DFT results

crystal  symmetry  case  functional  remark  result
RuAl  Pm-3m  under a constant hydrostatic pressure of 8 GPa, in tension along [111], other stresses relaxed, stress and strain counted from the hydrostatic state  DFT-r2SCAN  run without spin, though a magnetic state lies lower at the highest stress  lowest phonon frequency at 10% tensile strain (small-supercell wavevectors, translational modes excluded, negative if imaginary) 2.80 THz; lowest phonon frequency at 12.5% tensile strain (small-supercell wavevectors, translational modes excluded, negative if imaginary) 1.92 THz
amorphous Si2N2O surface model with NH2, OH and NH groups at respective areal densities of 1.7, 3.4 and 3.4 nm⁻²  -  aniline adsorbed, 1.18 nm² cell  transition-state theory on ωB97M-V//r2SCAN+rVV10  not checked against measurements; one patch of a glass that a learned potential made; the slab has a lower form  activation energy for molecular desorption from the Arrhenius equation at 250 °C 0.73 eV; decadic logarithm of the molecular desorption rate constant in s⁻¹ at 150 °C 8.5; decadic logarithm of the molecular desorption rate constant in s⁻¹ at 250 °C 10.2; decadic logarithm of the molecular desorption rate constant in s⁻¹ at 350 °C 11.3; decadic logarithm of the molecular desorption rate constant in s⁻¹ at 450 °C 12.1
star-C4 adsorbed on Ru/Si-terminated CsCl-type RuSi(110)  -  star-C4: three bare carbon atoms around a fourth  rev-vdW-DF2  this method missed its lab check  formation energy with CH4(g) and H2(g) as reference states 8.52 eV
the gas-phase dissociative ionization e⁻ + TiH2Cl2 → TiH2Cl + Cl⁺ + 2 e⁻  -  -  ωB97M-V//ωB97X-D3(BJ)  not checked against measurements  reaction threshold energy from thermochemistry at 0 K 17.20 eV
Si substituting for Al at the Σ5 (310)[001] symmetric tilt grain boundary in CsCl-type NiAl  -  one solute atom per 0.78 nm²  RPBE  not checked against measurements  energy of the solute at its most stable segregation site minus that on a substitutional site in bulk NiAl -0.25 eV
H2O/β-Si3N4(0001) (clean surface)  -  coverage 0.67 per nm², intact  HSE06-D3//r2SCAN+rVV10  not checked against measurements; the search probably missed a loosely bound state; the surface is metastable, as it has a lower form; at best metastable, as a reacted form is lower in r2SCAN+rVV10  electronic adsorption energy ΔE_ads, exothermic negative 1.20 eV
Mo(110) (clean surface)  -  reaction MoO2(acac)2 → MoO(acac)2* + O* (MoO2(acac)2 = bis(acetylacetonato)dioxomolybdenum) at a full inhibitor layer of butanethiol (bound by BuSH → C4H9S* + ½ H2; 5.9 per nm²), less one molecule per cell,, 1.54 nm² cell  optB88-vdW//r2SCAN+rVV10  not checked against measurements; the inhibitors move aside, over an unknown barrier; the top may be a constrained point on the way into the layer  energy of the transition state with respect to the separated reactants 1.53 eV; ETS(inhibited) − ETS(uninhibited), each at its best site 7.19 eV
gaseous CHF2OCH3  -  name: difluoromethyl methyl ether  binary-encounter-Bethe (BEB) theory on Hartree-Fock orbitals with an ωB97M-V threshold  not checked against measurements  total electron-impact ionization cross section at 12 eV 0.0170 Å²; total electron-impact ionization cross section at 15 eV 0.235 Å²; total electron-impact ionization cross section at 20 eV 1.15 Å²; total electron-impact ionization cross section at 30 eV 3.50 Å²; total electron-impact ionization cross section at 50 eV 6.16 Å²; total electron-impact ionization cross section at 70 eV 7.22 Å²
amorphous RuO2 film on Ru(0001) bearing 3.8 OH/nm² (model of the native oxide on Ru)  -  reaction TiCl4 → TiCl3* + Cl*, 1.57 nm² cell, gas at 10 Pa  transition-state theory on optB88-vdW//r2SCAN+rVV10  r2SCAN+rVV10 missed its lab check on sticking probabilities; a lower path may exist; a structure isn't fully relaxed; its electronic state is in doubt; one patch of a glass that a learned potential made; the reference surface relaxed to a lower form  log10(k/s⁻¹) from the adsorbed state at 250 °C 4.6
a-Y2O3  -  reaction Y-O + H2O → Y-OH + H-O of one molecule with one Y-O bond, at one 2.27 Å bond picked for a low product and as typical, with the attacked Y bonded to 7 O, and the leaving O to 4 Y at angles of 93°, 123° and 133° to the bond  r2SCAN+rVV10  barely checked against measurements; a learned potential made the glass; other bonds change too; probably about 0.2 eV too low, to judge by coupled cluster on molecules; the search is unsure in glasses with a metal; the attacked bond doesn't fully break  transition-state energy relative to the gas-phase molecule and pristine glass 0.83 eV; Ea (from the molecule's lowest state next to the bond) 0.45 eV
a-TiO2  -  reaction Ti-O + H2 → Ti-H + H-O of one molecule with one Ti-O bond, at one 1.83 Å bond picked for a low transition state, with the attacked Ti bonded to 6 O, and the leaving O to 2 Ti at an angle of 146° to the bond  r2SCAN+rVV10  this method missed its lab check on reaction energies; a learned potential made the glass; other bonds change too; the search is unsure in glasses with a metal; reducing the cations instead may be far more favourable; the attacked bond doesn't fully break  reaction free energy (25 °C, 1 bar of each gas) 1.34 eV; reaction free energy (400 °C, 1 bar of each gas) 1.87 eV; reaction free energy (900 °C, 1 bar of each gas) 2.59 eV
gaseous GaF2I  -  name: difluoroiodogallium  B2GP-PLYP-D3(BJ)//ωB97X-D3(BJ)  not checked against measurements  adiabatic ionisation energy 10.31 eV; adiabatic electron affinity Eea 1.88 eV
W2N  I4_1/amd  randomly placed H atoms on N sites, 6.2 per 100 lattice sites, or 19% of the N sites, atoms at rest, averaged over directions  PBEsol + Kubo-Greenwood  not checked against measurements  ρ_res 54.7 μΩ-cm; specific residual resistivity of the defects ρ0/c 8.8 μΩ cm per % of sites
GaSb  -  C substitutional on Ga (C_Ga), charge +1  DFT-r2SCAN  -  isotropic on-site force constant of C 8.7 eV/Å²
gaseous GeN  -  name: germanium mononitride  r2SCAN-D4//ωB97X-D3(BJ)  not checked against measurements; an electronic state is unsure  IP_vert 9.69 eV
Bi  R-3m  cleavage on the (01-12) plane, A7 structure, cut between atomic planes 3.07 Å apart  PBEsol on rescaled r2SCAN geometries  not checked against measurements; may depend on the slab's thickness  ideal work of separation to form two surfaces relaxed with (1×1) periodicity 0.668 J/m²